crystal  space group  functional  atomic volume [Å3/atom]
GaOSc₃  P6₃/mmc, no. 194  MACE-MPA-0 (machine-learned potential)  16.8